Simulation summary

Calculations on EtSH adsorbed on W(110), with half a layer of O in threefold hollows (2×1) (coverage 0.88 per nm², intact) with vdW-DF2 (remark: not checked against measurements; at best metastable, as a reacted form is lower in r2SCAN+rVV10) yield an adsorption energy, negative when adsorption is favourable of -0.64 eV.
Calculations on LiAu3Sn4 [P63mc] (r2SCAN structure) with DFT-r2SCAN yield a (ρ₀λ)_a, constant mean free path of 16.5 ×10⁻¹⁶ Ω m², a (ρ₀λ)_c, constant mean free path of 35.7 ×10⁻¹⁶ Ω m² and a constant-mean-free-path ρλ (harmonic mean over the three principal axes) of 20.1 ×10⁻¹⁶ Ω m².
Calculations on Al(OH)$_4$⁻ (aq) (four-coordinate tetrahedral, total spin 0) with B3LYP-D4/C-PCM with no outer waters yield an O–H bond length for the most positively charged H of 0.967 Å, a ZPE correction of 135.2 kJ/mol, a symmetric Al–L stretch frequency (harmonic) of 596 cm^-1 and a coordination number of Al of 4.
Calculations on the reaction Ru(tmm)(CO)3 → Ru(tmm)(CO)2* + CO* (Ru(tmm)(CO)3 = tricarbonyl(trimethylenemethane)ruthenium) at a full inhibitor layer of butylphosphonic acid (bound by BuPO3H2 → PC4H10O3* + ½ H2; 5.9 per nm²), less one molecule per cell, on bare (110) face of molybdenum (supercell area of 1.54 nm²) with optB88-vdW//r²SCAN+rVV10 (remark: not checked against measurements; a structure isn't fully relaxed; from a constrained structure, not a true saddle; the inhibitors move aside, over an unknown barrier; the reference layer relaxed to a lower form) yield a ΔE$_{TS}$ (vs. separated reactants) of 6.63 eV, an activation energy E$_a$ referenced to the adsorbed state of 7.18 eV and a shift of the transition-state energy by the inhibitor, inhibited less uninhibited surface, each at its best site of 11.13 eV.
With DFT-HSE06, we obtain for regular O atom near the a-SiO$_2$/a-InGaZnO$_4$ interface (model 2) (0.5 Å into the amorphous InGaZnO4 from interface 2, total charge +1, reaction: O-H → H on another O, sought towards the channel's middle) (remark: one path at one site in one model; not checked against measurements) an E$_{TS}$ − E$_{IS}$ of 0.05 eV, a back-reaction barrier, E$_b$,rev of 0.15 eV and a ΔE$_{rxn}$ of -0.10 eV.
With ωB97M-V//ωB97X-D3(BJ), we obtain for the gas-phase dissociative electron attachment e⁻ + Mo(iPr)Cl5 → Mo(iPr)Cl4 + Cl⁻ (remark: not checked against measurements) a thermochemical onset at 0 K of -2.22 eV.
Calculations on cobalt substituted for aluminum at the coincidence interface of Al$_3$Sc(111) and oxygen-terminated alpha-quartz SiO$_2$(0001) (ground-state solute site, one solute per 0.87 nm² of interface, lattice-matched at 3:4 surface cells with a 30° twist, SiO$_2$ strained by 1.7% and 1.7%) with DFT-r2SCAN (remark: an idealized interface, with no sites tried inside the SiO2; the partner has distorted; a lower structure may exist) yield a minimum Co-Al distance from the solute of 2.24 Å, a Bader charge of the Co solute of -4.05 e, a local magnetic moment of the Co solute from Hirshfeld analysis of 0.00 μ_B and a Voronoi volume of the Co solute of 13.4 Å^3.
Calculations on the band of the rock of SiH3 bonded to Si (mixed with the motion of the slab's own bonds; 2 modes per cell) at the reacting site after the step SiH4(g) → SiH3* + H* (at the two atoms of one dimer (bare Si and bare Si)) on clean Si0.5Ge0.5(001)-2×1 (simulation cell of 2.5 nm²) with DFT-PBEsol (remark: not checked against measurements; the product may have lower forms) yield an IR band intensity per simulation cell (electric field along the surface normal) of 1.0 km/mol.
With DFT (LDA), we obtain for perovskite BaTiO3 ((110) film at -2% biaxial strain, space group Amm2) (remark: not checked against measurements) a ΔE$_{strain}$ relative to the unstrained structure of 52.6 meV per formula unit and an average in-plane stress (tensile positive) of -7.7 GPa.
Calculations on AlCl3 on GaN(0001) where there are three Cl to every four outermost Ga atoms (not dissociated, surface concentration 0.95E14 cm-2) with HSE06-D3//r²SCAN+rVV10 (remark: not checked against measurements; the slab has an unscreened polarization field) yield an energy of adsorption from half an isolated Al$_2$Cl$_6$ molecule of 0.01 eV.
With DFT-HSE06, we obtain for B19 MoPt (relaxed using the r2SCAN functional, b the shortest axis and c the longest) a ballistic conductance per unit area across the (001) plane of 0.366 ×10¹⁵ S/m², a ballistic conductance per unit area across the (100) plane of 0.677 ×10¹⁵ S/m², a ballistic conductance per unit area across the (010) plane of 0.777 ×10¹⁵ S/m², a ballistic conductance per unit area across the (110) plane of 0.825 ×10¹⁵ S/m², a ballistic conductance per unit area across the (101) plane of 0.576 ×10¹⁵ S/m² and a ballistic conductance per unit area across the (011) plane of 0.728 ×10¹⁵ S/m².
With ωB97X-D3(BJ), we obtain for gaseous LaHCl2⁺ (doublet, cation of: dichlorohydridolanthanum) a zero-point vibrational energy (ZPVE) of 0.096 eV.
With DFT-HSE06, we obtain for substitutional Se in diamond-cubic germanium [Fd$\bar{3}$m] (net spin moment: 1 μB for charge +1, 0 μB for charge 0) (remark: such barriers missed their lab check, and real ones can be far lower) a ΔE$_b$ for e⁻ capture (Marcus), initial charge state +1 of 0.86 eV.
Calculations on Mo$_2$CoB$_2$ [Immm] (structure optimized with r2SCAN, axes chosen so that c > b > a) with r²SCAN + Boltzmann transport with a constant mean free path (remark: this method missed its lab check) yield a n$_H$(295 K) from the magnitude of the mean Hall coefficient of 9.34 ×10²² cm⁻³ and a Hall mobility per nm of mean free path at 295 K of 0.637 cm²/Vs.
Calculations on Mg/F co-substituted rutile TiO$_2$ (1 Ti-site Mg and 2 O-site F per 16 f.u.) (most stable configuration found, cell and ions fully relaxed, C2/m symmetry) with r²SCAN+rVV10 (remark: not checked against measurements) yield an effective coordination number (ECoN) of Mg of 6, a maximum magnesium offset with respect to its site in the ideal structure of 0.00 Å, a maximum oxygen offset with respect to its site in the ideal structure of 0.06 Å and a maximum fluorine offset with respect to its site in the ideal structure of 0.06 Å.
Calculations on the reaction cyclo[CCHCHCHCHCH]* → cyclo[CCCHCHCHCH]* + H* on Mo/Si-terminated tetragonal MoSi2(110) with optB88-vdW//rev-vdW-DF2 (remark: the same calculation in rev-vdW-DF2 missed its lab check) yield an activation barrier relative to the adsorbed reactant of 0.33 eV.